[hybrid DFT (HSE06)] β-Si3N4 (space group P63/m), interstitial Ta, in its lowest form at each charge (remark: the supercell may bias an open shell's anisotropy; not checked against measurements): lowest principal value of the elastic dipole tensor for q = +2, EF = E_VBM (positive = expansive) = 4.3 eV, P2 (principal elastic dipole components ordered P1 ≤ P2 ≤ P3, positive = expansive), q = +2, EF = E_VBM = 6.9 eV, highest elastic dipole principal value for the defect with charge +2, Fermi level at the top of the valence band (expansion positive) = 6.9 eV
[DFT (r2SCAN)] 4H-SiC, interstitial fluorine, energetically preferred configuration in each charge state (remark: not checked against measurements): lowest principal value of the elastic dipole tensor for q = +1, EF = E_VBM (positive = expansive) = 6.9 eV, P2 (principal elastic dipole components ordered P1 ≤ P2 ≤ P3, positive = expansive), q = +1, EF = E_VBM = 7.5 eV, highest elastic dipole principal value for the defect with charge +1, Fermi level at the top of the valence band (expansion positive) = 29.0 eV
[DFT (r2SCAN)] wurtzite GaN (space group P63mc), interstitial Au, in its lowest form at each charge (remark: not checked against measurements): lowest principal value of the elastic dipole tensor for q = +2, EF = E_VBM (positive = expansive) = 26.9 eV, P2 (principal elastic dipole components ordered P1 ≤ P2 ≤ P3, positive = expansive), q = +2, EF = E_VBM = 29.4 eV, highest elastic dipole principal value for the defect with charge +2, Fermi level at the top of the valence band (expansion positive) = 37.5 eV
[DFT (r2SCAN)] diamond cubic Si (space group Fd-3m), Al on Si's site next to In on Si's site, in its lowest form at each charge: lowest principal value of the elastic dipole tensor for q = -1, EF = E_VBM (positive = expansive) = 4.6 eV, P2 (principal elastic dipole components ordered P1 ≤ P2 ≤ P3, positive = expansive), q = -1, EF = E_VBM = 12.7 eV, highest elastic dipole principal value for the defect with charge -1, Fermi level at the top of the valence band (expansion positive) = 12.7 eV
[DFT (r2SCAN)] wurtzite AlN (space group P6₃mc), aluminum-site potassium, energetically preferred configuration in each charge state (remark: not checked against measurements): lowest principal value of the elastic dipole tensor for q = -1, EF = E_VBM (positive = expansive) = 12.3 eV, P2 (principal elastic dipole components ordered P1 ≤ P2 ≤ P3, positive = expansive), q = -1, EF = E_VBM = 25.0 eV, highest elastic dipole principal value for the defect with charge -1, Fermi level at the top of the valence band (expansion positive) = 26.9 eV
[DD-r2SCAN] monoclinic HfO₂ (space group P2₁/c), hafnium-site cobalt, energetically preferred configuration in each charge state (remark: the supercell may bias an open shell's anisotropy; not checked against measurements): lowest principal value of the elastic dipole tensor for q = -1, EF = E_VBM (positive = expansive) = -8.1 eV, P2 (principal elastic dipole components ordered P1 ≤ P2 ≤ P3, positive = expansive), q = -1, EF = E_VBM = -1.6 eV, highest elastic dipole principal value for the defect with charge -1, Fermi level at the top of the valence band (expansion positive) = -0.4 eV
[DD-r2SCAN] ZrSiO4 (space group I41/amd), La on Zr's site, in its lowest form at each charge (remark: the supercell may bias an open shell's anisotropy; not checked against measurements): lowest principal elastic dipole moment at charge 0 (positive sign: defect expands the lattice) = 24.5 eV, second-largest principal component of the elastic dipole tensor for charge state 0 (positive if the defect expands the lattice) = 26.9 eV, largest principal value of the elastic dipole tensor in charge state 0 (positive for lattice expansion) = 32.2 eV
[DD-r2SCAN] β-Ga₂O₃ (space group C2/m), complex formed by oxygen-site chlorine and oxygen-site carbon, energetically preferred configuration in each charge state (remark: not checked against measurements): lowest principal value of the elastic dipole tensor for q = +1, EF = E_VBM (positive = expansive) = 10.6 eV, P2 (principal elastic dipole components ordered P1 ≤ P2 ≤ P3, positive = expansive), q = +1, EF = E_VBM = 21.6 eV, highest elastic dipole principal value for the defect with charge +1, Fermi level at the top of the valence band (expansion positive) = 23.4 eV